First-principles data

amorphous indium-gallium oxide (1:1 In:Ga), O atom (of a hydroxyl; neighbours In at 2.07 Å (which has 4 O), In at 2.18 Å (5 O); H at 0.981 Å; 0.98 Å from the defect) at interstitial H (charge +1; as a hydroxyl; nearest metals In at 2.6 Å, In at 2.7 Å, Ga at 2.8 Å, In at 2.8 Å and Ga at 2.9 Å) / HSE06 on r²SCAN geometries (remark: such values missed their lab check; a learned potential made the glass; the sign means little, as η is near 1) / ¹⁷O quadrupolar coupling constant C_Q: 5.43 MHz / η (EFG): 0.95
amorphous InGaZnO$_{4}$ generated with a cooling rate of 270 K/ps, O atom (bonded to 1 In and 2 Ga; 3.13 Å from the defect) at an O vacancy (charge 0; the missing O was bonded to 2 In and 1 Ga; nearest metals In at 1.0 Å, In at 2.2 Å, Ga at 2.9 Å, Ga at 3.4 Å and Zn at 3.7 Å) / DFT (r2SCAN) (remark: such values missed their lab check; a learned potential made the glass; the structure isn't a minimum in HSE06) / ¹⁷O quadrupolar coupling constant C_Q: 5.32 MHz / η (EFG): 0.38
a-In$_{2}$O$_{3}$, O atom (of a hydroxyl; neighbours In at 2.17 Å (which has 6 O), In at 2.35 Å (6 O); H at 0.995 Å; 0.99 Å from the defect) at interstitial H (charge +1; as a hydroxyl; nearest metals In at 2.4 Å, In at 2.4 Å, In at 2.8 Å, In at 2.9 Å and In at 3.3 Å) / LAK on r²SCAN geometries (remark: such values missed their lab check; a learned potential made the glass) / ¹⁷O quadrupolar coupling constant C_Q: -4.44 MHz / η (EFG): 0.37
amorphous phase of In-Ga-Zn-O with 2:1:1 cation stoichiometry, O atom (bonded to 2 In and 1 Zn; 3.90 Å from the defect) at an O vacancy (charge 0; the missing O was bonded to 2 In, 1 Ga and 1 Zn; nearest metals Ga at 1.7 Å, In at 2.0 Å, In at 2.2 Å, Zn at 2.2 Å and Zn at 3.1 Å) / LAK on r²SCAN geometries (remark: such values missed their lab check; a learned potential made the glass; it may ionize in a larger cell) / ¹⁷O quadrupolar coupling constant C_Q: 5.04 MHz
amorphous phase of In-Ga-Zn-O with 1:1:2 cation stoichiometry, O atom (bonded to 2 In, 1 Ga and 1 Zn; 3.69 Å from the defect) at an O vacancy holding two H (charge 0; as two H on metals; the missing O was bonded to 3 In and 1 Zn; nearest metals In at 2.1 Å, Zn at 2.3 Å, In at 2.5 Å, In at 2.6 Å and Zn at 3.4 Å) / HSE06 on r²SCAN geometries (remark: such values missed their lab check; a learned potential made the glass; includes a lasting rearrangement of the glass) / ¹⁷O quadrupolar coupling constant C_Q: -2.80 MHz
amorphous phase of In-Ga-Zn-O with 4:1:1 cation stoichiometry, O atom (bonded to 3 In and 1 Ga; 3.86 Å from the defect) at an O vacancy holding one H (charge +1; as H on metal; the missing O was bonded to 4 In; nearest metals In at 2.0 Å, In at 2.3 Å, In at 2.6 Å, In at 2.6 Å and In at 3.5 Å) / LAK on r²SCAN geometries (remark: such values missed their lab check; a learned potential made the glass) / ¹⁷O quadrupolar coupling constant C_Q: -1.85 MHz
amorphous In-Ga oxide (In:Ga = 3:1), O atom (bonded to 3 In and 1 Ga; 3.98 Å from the defect) at interstitial H (charge -1; as a hydroxyl; nearest metals In at 2.6 Å, Ga at 2.6 Å, In at 2.8 Å, In at 2.8 Å and In at 3.1 Å) / LAK on r²SCAN geometries (remark: such values missed their lab check; a learned potential made the glass; it may ionize in a larger cell; metals trap two of the electrons, and in HSE06 such forms are almost never as stable as charge +1; includes a lasting rearrangement of the glass) / ¹⁷O quadrupolar coupling constant C_Q: 3.63 MHz
amorphous indium-zinc oxide (1:5 In:Zn), O atom (bonded to 4 Zn; 2.38 Å from the defect) at interstitial H (charge -1; as H on metal; nearest metals Zn at 1.6 Å, Zn at 1.7 Å, Zn at 2.7 Å, Zn at 2.7 Å and Zn at 2.8 Å) / LAK on r²SCAN geometries (remark: such values missed their lab check; a learned potential made the glass; usually not the lowest form at this charge) / ¹⁷O quadrupolar coupling constant C_Q: -1.77 MHz
amorphous phase of In-Ga-Zn-O with 2:2:1 cation stoichiometry, O atom (bonded to 2 Ga and 1 Zn at 1.86 to 2.13 Å), defect-free, quenched sample 2 / LAK on r²SCAN geometries (remark: such values missed their lab check; a learned potential made the glass) / ¹⁷O quadrupolar coupling constant C_Q: 4.40 MHz
amorphous In-Ga oxide (In:Ga = 1:2), O atom (bonded to 1 In and 2 Ga; 3.21 Å from the defect) at an O vacancy (charge 0; the missing O was bonded to 2 In and 1 Ga; nearest metals Ga at 1.6 Å, In at 1.9 Å, In at 2.4 Å, Ga at 3.0 Å and Ga at 3.4 Å) / LAK on r²SCAN geometries (remark: such values missed their lab check; a learned potential made the glass) / ¹⁷O quadrupolar coupling constant C_Q: 5.53 MHz
amorphous phase of In-Ga-Zn-O with 3:1:1 cation stoichiometry, O atom (bonded to 4 In; 3.68 Å from the defect) at an O vacancy (charge +2; the missing O was bonded to 2 In and 2 Zn; nearest metals Zn at 2.2 Å, In at 2.4 Å, In at 2.5 Å, Zn at 2.7 Å and Ga at 3.4 Å) / HSE06 on r²SCAN geometries (remark: such values missed their lab check; a learned potential made the glass) / ¹⁷O quadrupolar coupling constant C_Q: -1.84 MHz
amorphous phase of In-Ga-Zn-O with 4:2:3 cation stoichiometry, O atom (bonded to 2 In and 1 Ga at 1.90 to 2.11 Å), defect-free, quenched sample 2 / r²SCAN with semicore states (remark: such values missed their lab check; a learned potential made the glass) / ¹⁷O quadrupolar coupling constant C_Q: 6.14 MHz
amorphous phase of In-Ga-Zn-O with 1:3:6 cation stoichiometry, O atom (bonded to 4 Zn; 3.38 Å from the defect) at an O vacancy (charge +2; the missing O was bonded to 1 Ga and 3 Zn; nearest metals Zn at 1.9 Å, Zn at 2.4 Å, Ga at 2.8 Å, Zn at 3.0 Å and Zn at 3.1 Å) / LAK on r²SCAN geometries (remark: such values missed their lab check; a learned potential made the glass) / ¹⁷O quadrupolar coupling constant C_Q: 1.56 MHz
amorphous phase of In-Ga-Zn-O with 5:1:6 cation stoichiometry, O atom (bonded to 2 In and 2 Zn at 1.96 to 2.24 Å), defect-free, quenched sample 1 / r²SCAN with semicore states (remark: such values missed their lab check; a learned potential made the glass) / ¹⁷O quadrupolar coupling constant C_Q: -1.49 MHz
amorphous gallium-zinc oxide (1:2 Ga:Zn), O atom (neighbours Ga at 1.81 Å (which has 4 O), Zn at 1.91 Å (4 O), Zn at 1.93 Å (4 O); 3.76 Å from the defect) at an O vacancy (charge 0; the missing O was bonded to 2 Ga and 1 Zn; nearest metals Ga at 1.6 Å, Ga at 1.6 Å, Zn at 2.9 Å, Zn at 3.4 Å and Zn at 3.4 Å) / HSE06 on r²SCAN geometries (remark: such values missed their lab check; a learned potential made the glass; includes a lasting rearrangement of the glass) / ¹⁷O quadrupolar coupling constant C_Q: 5.86 MHz / η (EFG): 0.22
amorphous phase of In-Ga-Zn-O with 2:1:2 cation stoichiometry, O atom (bonded to 4 In at 2.09 to 2.63 Å), defect-free, quenched sample 3 / HSE06 on r²SCAN geometries (remark: such values missed their lab check; a learned potential made the glass) / ¹⁷O quadrupolar coupling constant C_Q: -2.27 MHz
amorphous phase of In-Ga-Zn-O with 5:1:3 cation stoichiometry, O atom (bonded to 1 In and 3 Zn; to 1 In and 2 Zn without the defect; 3.98 Å from the defect) at interstitial H (charge +1; as a hydroxyl; nearest metals Zn at 2.3 Å, In at 2.6 Å, In at 2.7 Å, In at 2.8 Å and In at 2.9 Å) / DFT (r2SCAN) (remark: such values missed their lab check; a learned potential made the glass) / ¹⁷O quadrupolar coupling constant C_Q: -1.28 MHz / η (EFG): 0.88
amorphous gallium-zinc oxide (5:1 Ga:Zn), O atom (bonded to 3 Ga and 1 Zn at 1.96 to 2.15 Å), defect-free, quenched sample 1 / LAK on r²SCAN geometries (remark: such values missed their lab check; a learned potential made the glass) / ¹⁷O quadrupolar coupling constant C_Q: 2.31 MHz
amorphous phase of In-Ga-Zn-O with 3:1:2 cation stoichiometry, O atom (bonded to 3 In and 1 Zn at 1.99 to 2.25 Å), defect-free, quenched sample 5 / HSE06 on r²SCAN geometries (remark: such values missed their lab check; a learned potential made the glass) / ¹⁷O quadrupolar coupling constant C_Q: 1.97 MHz